Simulation summary

Q: What does r2SCAN+rVV10 give for a parallel bilayer of ZrS2 on GaSe midway between AbbA BcA and AbbA CaB stacking (stacking listed bottom to top, anions in uppercase, layers strained to a common in-plane lattice constant) (remark: not checked against measurements)?
A: The energy measured from the AbbA BcA stacking sequence is 18.85 meV per unit cell, the spacing of the atomic planes bounding the van der Waals gap is 3.277 Å and the electrostatic potential jump from the vacuum below to the vacuum above is -53.2 mV.

Q: What does r2SCAN+rVV10 give for a parallel bilayer of CdI2-type PbCl2 on InSe midway between AbbA BcA and AbbA CaB stacking (stacking listed bottom to top, anions in uppercase, layers strained to a common in-plane lattice constant) (remark: not checked against measurements)?
A: The energy measured from the AbbA BcA stacking sequence is 15.40 meV per unit cell, the spacing of the atomic planes bounding the van der Waals gap is 3.149 Å and the electrostatic potential jump from the vacuum below to the vacuum above is 52.7 mV.

Q: What does HSE06-D3(BJ) on r2SCAN+rVV10 geometries give for a parallel bilayer of PtSe2 on GaSe midway between AbbA BcA and AbbA CaB stacking (stacking listed bottom to top, anions in uppercase, layers strained to a common in-plane lattice constant) (remark: not checked against measurements; sensitive to the layer spacing, which this method didn't relax)?
A: The energy measured from the AbbA BcA stacking sequence is 29.18 meV per unit cell.

Task: estimate the HSE06-D3(BJ) on r2SCAN+rVV10 geometries result for a parallel bilayer of HfSe2 on GaSe in AbbA AbC stacking (sites lettered from the bottom, anions in capitals, strained to a common lattice) (remark: not checked against measurements; sensitive to the layer spacing, which this method didn't relax).
Answer: energy measured from the AbbA BcA stacking sequence 117.16 meV per unit cell